We ran HSE12 on In2AsP [No. 123] (3:3 superlattice) and found that its DOS near EF (about ±0.4 eV) is 0.349 states/eV per atom. When nickel digermanide [No. 58] is calculated with PBEsol, the ΔHf is -0.20 eV atom⁻¹. When NpAl2 [No. 191] is calculated with MACE-MPA-0 (machine-learned potential), the C44 is 68.30 GPa, the largest normal-mode wavenumber at the simulation cell's Brillouin-zone center is 261.5 1/cm, the Hill-averaged Poisson ratio is 0.171, the polycrystalline P-wave velocity is 3.597 km/s, the transverse wave speed cT in a polycrystalline solid is 2.266 km/s and the Debye temperature from elastic wave velocities is 280.2 K. We ran r2SCAN on Pt2Ge2TeSe [No. 4] (2:2 superlattice) and found that its volume per atom is 19.7 Å³/atom. Experiment gives SnAu (B8_1, P63/mmc) a band gap of 0 eV (a metal, no gap). We ran LDA on SnAu [P6/mmm] (1 + 1 superlattice) and found that its computed Eg is 0.00 eV. We ran PBEsol on TaTi [No. 47] (1:1 superlattice) and found that its volume per atom is 17.3 Å³/atom. We ran PBEsol on Cu3AsSe2S2 [P-42m] (2 + 2 superlattice) and found that its computed Eg is 0.00 eV. When VMoNi4 [No. 47] (1:1 superlattice) is calculated with PET-OMat-S (machine-learned potential), the ΔHf is -0.16 eV atom⁻¹. We ran PBEsol on ZrSnSe2S2 [C2] (1 + 1 superlattice) and found that its bulk modulus B0 is 12 GPa. We ran PBEsol on LaPt4 [I4/mmm] and found that its DOS near EF (about ±0.4 eV) is 1.040 states/eV per atom. We ran SevenNet-0 (machine-learned potential) on Cr3Cu [Pm-3n] and found that its Hill-averaged Poisson ratio is 0.377, its polycrystalline P-wave velocity is 6.287 km/s, its transverse wave speed cT in a polycrystalline solid is 2.790 km/s and its Debye temperature from elastic wave velocities is 415.7 K. When TaNbCrMoC2 [No. 156] (1:1 superlattice) is calculated with PET-OMat-S (machine-learned potential), the C44 is 74.09 GPa, the largest normal-mode wavenumber at the simulation cell's Brillouin-zone center is 632.9 1/cm, the Hill-averaged Poisson ratio is 0.304, the polycrystalline P-wave velocity is 6.132 km/s, the transverse wave speed cT in a polycrystalline solid is 3.256 km/s and the Debye temperature from elastic wave velocities is 464.6 K. We ran PBEsol+DMFT on Cu3Ni3Li2 [No. 166] (1:1 superlattice) and found that its largest lasting magnetic moment of any d shell in the paramagnetic regime is 0.216 μ_B, its largest instantaneous d-shell magnetic moment is 0.973 μ_B and its QP mass enhancement is 1.800. We ran mBEEF on Hf3Ti3Te4Se2 [R32] (2 + 2 superlattice) (remark: doubtful: it includes the strain energy of another functional's geometry) and found that its ΔHf is -0.80 eV atom⁻¹. When chalcopyrite copper gallium telluride is calculated with PBEsol, the electron band mass is 0.04 m₀. When Rb2SrCaAsP [No. 6] (2:2 superlattice) is calculated with PBEsol, the electron band mass is 0.24 m₀. In the lab, Mo2B (I4/mcm) shows a formation enthalpy of -106.8 kJ/mol, or -0.369 eV/atom (tetragonal). When tetragonal dimolybdenum boride is calculated with RPA@r²SCAN, the ΔHf is -0.33 eV atom⁻¹. When SrPtSn2Ge [No. 107] is calculated with HSE06, the DOS near EF (about ±0.4 eV) is 0.244 states/eV per atom. When TaTeS3 [Ama2] is calculated with PET-MAD-S 1.6 (machine-learned potential), the ΔHf is -0.64 eV atom⁻¹. When a sheet of NiO2 (two layers, turned 180°, O over O) is calculated with LDA, the computed smallest valence-to-conduction band gap at the same k-point is 1.378 eV. We ran r2SCAN on Zn2GaMg [No. 12] and found that its volume per atom is 16.5 Å³/atom. When CdHgRu4P2 [No. 12] (2:2 superlattice) is calculated with PBEsol, the volume per atom is 15.1 Å³/atom. We ran TM on La2Co2NiPt [No. 51] (1:1 superlattice) and found that its net magnetic moment μ is 0.20 μ_B/atom. We ran r2SCAN on LuScSe4 [No. 99] (3:3 superlattice) and found that its calculated density is 6.992 g/cm^3, its mean nearest-neighbour distance is 2.838 angstrom, its a-axis lattice constant is 3.982 angstrom, its lattice constant c is 24.08 angstrom, its mean nearest-neighbour (NN) distance of lutetium for a coordination number of 9 is 2.956 angstrom and its mean nearest-neighbour (NN) distance of scandium for a coordination number of 9 is 2.909 angstrom. When MgAu3 [No. 59] is calculated with MGGAC, the DOS near EF (about ±0.4 eV) is 0.276 states/eV per atom. We ran PBEsol on TiGeO4 [P21] (4 + 4 superlattice) and found that its electron band mass is 1.02 m₀. We ran PBEsol+D3 on SnSeS [No. 156] (4:4 superlattice) (remark: doubtful: it relaxed to a cell whose proportions differ from the given one's by over 8%) and found that its volume per atom is 23.3 Å³/atom. When CoPtNiSi3 [No. 160] is calculated with BLYP, the DOS near EF (about ±0.4 eV) is 0.478 states/eV per atom. We ran HSE06 on V4MoWMnFe [No. 25] (1:1 superlattice) and found that its volume per atom is 12.9 Å³/atom. We ran HSE06 on Ti3V3MoFe [No. 146] (1:1 superlattice) and found that its DOS near EF (about ±0.4 eV) is 0.678 states/eV per atom. When PdTeS [No. 19] is calculated with PBEsol, the calculated density is 6.740 g/cm^3, the mean nearest-neighbour distance is 2.394 angstrom, the a-axis lattice constant is 5.823 angstrom, the cell parameter along the b axis is 5.993 angstrom, the lattice constant c is 7.513 angstrom and the mean nearest-neighbour (NN) distance of tellurium for a coordination number of 3 is 2.544 angstrom. When ZrScCu2Si2 [No. 31] (2:2 superlattice) is calculated with r2SCAN, the DOS near EF (about ±0.4 eV) is 0.423 states/eV per atom.